Computed values

1. bare TiN(100), reaction [C6H5N]H* + WOCl4 → [C6H5N]WOCl3* + HCl at a full inhibitor layer of aniline (bound by aniline → C6H6N* + ½ H2; 4.5 per nm²), less one molecule per cell,, 1.78 nm² cell: optB88-vdW//r2SCAN+rVV10 (remark: not checked against measurements) energy of the separated products relative to the separated reactants -2.40 eV
2. non-crystalline Al2O3 (OH coverage 7.2 nm⁻²) carrying the Ru(chd)(CO)2* fragment of Ru(chd)(CO)3 → Ru(chd)(CO)2* + CO, reaction Ru(chd)(CO)2* + H2 → RuH(CO)2(chd·H)* (and then RuC8H10O2 leaves to the gas), 1.11 nm² cell: ωB97M-V//r2SCAN+rVV10 (remark: not checked against measurements; one patch of a glass that a learned potential made; the path runs on past a lower product; the slab has a lower form) reaction energy from the separated reactants to the adsorbed products 0.41 eV, energy of the separated products relative to the separated reactants 1.47 eV, energy of desorption of the volatile product 1.06 eV
3. NH2-covered SiO2(101) in the α-cristobalite phase with an areal density of 4.9 NH2/nm², reaction Mo(CO)6 → Mo(CO)5* + CO, 1.63 nm² cell: r2SCAN+rVV10 (remark: not checked against measurements; the slab has a lower form; the surface is metastable, as it has a lower form) reaction energy from the separated reactants to the adsorbed products -0.08 eV, energy of the separated products relative to the separated reactants 0.04 eV, energy of desorption of the volatile product 0.12 eV
4. clean W(110) surface, reaction [C6H5N]H* + MoO2(acac)2 → [C6H5N]MoO2(acac)* + Hacac (MoO2(acac)2 = bis(acetylacetonato)dioxomolybdenum) at a full inhibitor layer of aniline (bound by aniline → C6H6N* + ½ H2; 2.7 per nm²), 1.48 nm² cell: r2SCAN+rVV10 (remark: not checked against measurements) reaction energy from the separated reactants to the adsorbed products -2.17 eV, energy of the separated products relative to the separated reactants -1.81 eV
5. clean Cu(111) surface, reaction Ru(tmm)(CO)3 → Ru(CO)3* + tmm* (Ru(tmm)(CO)3 = tricarbonyl(trimethylenemethane)ruthenium), 0.88 nm² cell: optB88-vdW//r2SCAN+rVV10 (remark: not checked against measurements) reaction energy from the separated reactants to the adsorbed products -0.95 eV
6. hydroxylated m-ZrO2(-111) with 4.5 bridging OH/nm², reaction [C2H5O]* + MoCl5 → Cl* + [C2H5O]MoCl4 at a full inhibitor layer of ethanol (bound by EtOH + OH* → C2H5O* + H2O; 4.5 per nm²), less one molecule per cell,, 1.33 nm² cell: r2SCAN+rVV10 (remark: not checked against measurements; in the adsorbed product the ligand only bridges to the surface) reaction energy from the separated reactants to the adsorbed products -2.15 eV
7. bare Ru(10-10), reaction HfCl4 → HfCl4* (between the inhibitors) at a full inhibitor layer of (dimethylamino)trimethylsilane (bound by SiMe3(NMe2) → SiC5H14N* + ½ H2; 2.2 per nm²), 0.92 nm² cell: optB88-vdW//r2SCAN+rVV10 (remark: not checked against measurements; its electronic state is in doubt; r2SCAN+rVV10's magnetism here may be an artefact) reaction energy from the separated reactants to the adsorbed products -2.13 eV
8. amorphous MoO3 with 4.1 OH per nm² (a model of molybdenum's native oxide), carrying the product of O-H* + Ru(EtCp)(dmpd) → O-Ru(EtCp)* + Hdmpd, reaction Ru(EtCp)* + H2 → RuH* + EtCpH, 1.46 nm² cell: r2SCAN+rVV10 (remark: not checked against measurements; one patch of a glass that a learned potential made; the precursor's own reaction is doubtful) energy of the separated products relative to the separated reactants 2.51 eV
9. a-TiO2 (4.1 OH nm⁻²) bearing O-Mo(CO)3(cht·H)* from O-H* + Mo(cht)(CO)3 → O-Mo(CO)3(cht·H)*, reaction Mo(CO)3(cht·H)* + H2 → MoH(CO)3(cht·H)* + H* (with that H on an atom that held the fragment), 1.46 nm² cell: HSE06-D3(BJ)//r2SCAN+rVV10 (remark: not checked against measurements; one patch of a glass that a learned potential made) reaction energy from the separated reactants to the adsorbed products 0.02 eV
10. Si0.5Ge0.5(100) with OH on each dimer's Si and H on its Ge, on alternate sides of the row, reaction Ge-H* + Ru(EtCp)2 → Ge-Ru(EtCp)* + EtCpH (Ru(EtCp)2 = bis(ethylcyclopentadienyl)ruthenium), 1.22 nm² cell: r2SCAN+rVV10 (remark: not checked against measurements; one random arrangement of the alloy) reaction energy from the separated reactants to the adsorbed products -0.22 eV, energy of the separated products relative to the separated reactants 1.57 eV, energy of desorption of the volatile product 1.79 eV
11. clean Mo(110) surface, reaction [C5H14NSi]* + Ta(NtBu)(NMe2)3 → NMe2* + [C5H14NSi]Ta(NtBu)(NMe2)2* (Ta(NtBu)(NMe2)3 = (tert-butylimido)tris(dimethylamido)tantalum) at a full inhibitor layer of (dimethylamino)trimethylsilane (bound by SiMe3(NMe2) → SiC5H14N* + ½ H2; 2.0 per nm²), 1.54 nm² cell: optB88-vdW//r2SCAN+rVV10 (remark: not checked against measurements) reaction energy from the separated reactants to the adsorbed products -0.03 eV
12. bare NiAl(110) surface, reaction MoO2Cl2 → MoO2Cl* + Cl* at a full inhibitor layer of aniline (bound by aniline → C6H6N* + ½ H2; 4.3 per nm²), 0.92 nm² cell: r2SCAN+rVV10 (remark: not checked against measurements; other bonds change too; the inhibitors move aside, over an unknown barrier) reaction energy from the separated reactants to the adsorbed products -0.63 eV